crystal; symmetry; case; theory; remark; result
second TS in aqueous-phase acid hydrolysis of the Si-N linkage of the Si(NH₂)₃-NH₂ silicon nitride cluster by H₃O⁺; -; "4 further explicit waters, etchant at 1 mol/L, associative path; at this point: H transfer"; B3LYP-D4/C-PCM; -; "Si–N distance to the leaving group 1.722 Å; absolute value of the imaginary frequency 575 cm⁻¹"
α-cristobalite SiO2(101) with 4.9 F per nm²; -; ligand transfer F* + HfCl4 → Cl* + HfFCl3, which hands Cl to a top Si atom (originally bonded to 3 O and 1 F), 1.63 nm² cell; rev-vdW-DF2//r2SCAN+rVV10; not checked against measurements; "adsorption energy of the unreacted molecule (negative = exothermic) -0.31 eV; reaction energy ΔE = E(separated products) − E(separated reactants) 0.27 eV; ΔE_rxn (separated reactants → adsorbed products, before desorption) -0.06 eV; product desorption energy 0.33 eV"
amorphous Ga-Zn-O with Ga:Zn = 2:1; -; "O atom (neighbours Ga at 1.85 Å (which has 4 O), Ga at 1.92 Å (4 O), Zn at 1.95 Å (3 O); 1.98 Å from the defect) at an O vacancy (charge +2; the missing O was bonded to 2 Ga and 1 Zn; nearest metals Ga at 2.3 Å, Zn at 2.3 Å, Ga at 2.4 Å, Ga at 3.1 Å and Ga at 3.4 Å)"; r2SCAN ΔSCF; "not checked against measurements; a learned potential made the glass; without the cell's charged background, about 0.2 eV higher per unit of positive charge"; O 1s core-level shift (CLS) from the mean O binding energy in the pristine film 0.45 eV
a 2-atom Mg cluster on hydroxylated monoclinic HfO2(-111), with 2.3 terminal OH and 2.3 bridging OH per nm²; -; lowest form found, unreacted with the surface; HSE06+D3(BJ)//r2SCAN+rVV10; "the same calculation in r2SCAN+rVV10 missed its lab check; may include a change of the surface itself"; "island binding energy per atom with respect to well-separated adatoms (> 0 if bound) 0.32 eV; energy cost of splitting off one atom as an isolated adatom 0.64 eV; E_b/n relative to isolated gas-phase atoms (positive = bound) 1.06 eV"
anatase TiO₂; -; Ni atom occupying a Ti lattice site, spin magnetic moments of 1 and 0 μB in charge states +1 and 0, respectively; DD-r2SCAN; "the same atoms are lower as another defect; a lower electronic state was found; from an extrapolated curve; such barriers missed their lab check, and real ones can be far lower"; Marcus-theory energy barrier to electron capture, initial charge +1 0.51 eV
adsorbed CH₃CHCHCH₂ on Rh(100); -; -; r2SCAN+rVV10//rev-vdW-DF2; the same calculation in rev-vdW-DF2 missed its lab check; ΔE_form (ref. CH₄(g) and H₂(g)) 2.10 eV
bixbyite In₂O₃; -; Ga-Mo pair (Ga_In–Mo_In), charge +2, spin 1/2, on the In site with 6 O at a mean 2.19 Å and the In site with 6 O at a mean 2.19 Å, about C1 symmetry, nucleus: Ga with 5 O at 1.89 to 2.10 Å, part of the defect, 3.51 Å from the atom with the most spin; r2SCAN on HSE06 geometries; "the isotropic part lacks core polarization; in a test radical the isotropic part was over 25% off the all-electron value"; "isotropic hyperfine parameter a(⁶⁹Ga) 18.8 MHz; ⁶⁹Ga anisotropic hyperfine parameter b (A∥ = a + 2b) 0.53 MHz"
C1 Si1; P6₃mc; N in an interstitial site at the C core of the sessile vacancy-type Frank partial, polytype 4H, Burgers vector b = 1/4[0001], line sense ⟨11-20⟩, fault lying in (0001), best core structure located, defects 12.3 Å apart along the core; r2SCAN; "this method missed its lab check in Si; the clean core has a lower form, which was corrected for; the core shifts or is rebuilt, so it depends on the defects' spacing"; "dislocation binding energy for a Fermi level 0.57 eV above the valence band maximum, positive if attractive 4.87 eV; dislocation binding energy for a Fermi level 1.74 eV above the valence band maximum, positive if attractive 4.00 eV"
ferroelectric orthorhombic (Pca2_1) Hf₀.₅Zr₀.₅O₂(111) sandwiched between short-circuited Pt(111) electrodes; -; 10 cation planes in the ordered alloy film, lattice mismatch taken up by straining the fcc platinum, sharp-interface monodomain model, polarization relative to the cubic fluorite parent; RPBE on r2SCAN+rVV10 geometries; "the same calculation in HSE06 missed its lab check; an electrode reconstructed"; "n-type Schottky barrier with polarisation pointing away from the interface 2.19 eV; Φ_n (P pointing toward the interface) 2.16 eV; hole injection barrier at the electrode from which the polarization points away 1.95 eV; φ_Bp at the interface where P points from the film into the electrode 1.97 eV"
the reaction Mo((CH3)3CN)2(N(CH3)2)2* → Mo((CH3)3CN)2(N(CH3)2)* + N(CH3)2* on Si-terminated Mo5Si3(110); -; -; optB88-vdW//rev-vdW-DF2; this method puts whole depositions too far uphill; energy change of the surface reaction, each species adsorbed on its own -1.28 eV
subsurface interstitial O under the Si-terminated NbSi2(10-12) surface; -; the most weakly bound atom of an adsorbed layer of 9.8 O atoms/nm² (10 per cell), with the others left on the surface, most stable site up to 2.15 Å deep; BEEF-vdW on rescaled rev-vdW-DF2 geometries; "the same calculation in rev-vdW-DF2 missed its lab check on pure metals; the layer reconstructs the surface, and other reconstructions may be lower; metastable, as a structure with another adatom moved lies lower; reference state: metastable, as a structure with one of the layer's atoms under the surface lies lower"; ΔE vs. O(ads) 0.24 eV
Sb atom inserted into amorphous La₂O₃; -; net charge 0, mean of per-cell minimum-energy sites; r2SCAN; a learned potential made the glass; "QTAIM charge of Sb -0.01 e; total magnetisation 1 μ_B"
α-Al₂O₃(11̄02) (hydroxylated, terminal OH 4.1/nm², bridging OH 4.1/nm²); -; ordered monolayer of the silanetriol C4H12O3Si (O-H* + R-Si(OH)3 → O-Si(OH)2R* + H2O, R = butyl), packing density 4.11 molecules/nm², 1 per supercell; rev-vdW-DF2; "this kind of calculation missed its lab check; such changes were mostly too negative; the silanes aren't cross-linked"; Φ_coated − Φ_uncoated (step in E_vac at zero band bending) -0.02 eV
sinoite (Si₂N₂O); -; Co atom occupying a Si lattice site, charge 0, spin 5/2, about C1 symmetry, nucleus: Si with 1 O at 1.62 Å and 3 N at 1.71 to 1.73 Å, 2.98 Å from the atom with the most spin; r2SCAN on HSE06 geometries; -; Voronoi spin population of the atom 0.018 electrons
zinc-blende GaP; -; diffusion of the S_P-V_P complex, path: the lowest for long-range travel, charge -2; HSE06; "a rival form or path lies close; not checked against measurements"; "pressure derivative of the migration barrier, dE_m/dP -4.7 Å³; strain derivative of the migration barrier for biaxial strain in the (001) plane (tensile positive), minimum over orientations 11 meV/%; rate of change of the diffusion barrier with equibiaxial tensile strain in the (001) plane, highest value over orientations 60 meV/%; lowest (signed) strain coefficient of the migration energy among orientations, under uniaxial tension along [110] -105 meV/%; max. dE_m/dε over orientations (uniaxial stress ∥ [110], tensile ε > 0) 138 meV/%"
amorphous In-Ga oxide (In:Ga = 2:1); -; "Ga atom (neighbours O at 1.81, 1.86, 1.92 and 1.97 Å; nearest metal Ga at 2.85 Å; 3.72 Å from the defect) at an O vacancy (charge +2; the missing O was bonded to 2 In and 1 Ga; nearest metals Ga at 2.0 Å, In at 2.3 Å, In at 2.5 Å, Ga at 2.7 Å and In at 3.0 Å)"; r2SCAN ΔSCF; "not checked against measurements; a learned potential made the glass; without the cell's charged background, about 0.2 eV higher per unit of positive charge"; Ga 2p core-level shift (CLS) from the mean Ga binding energy in the pristine film 0.39 eV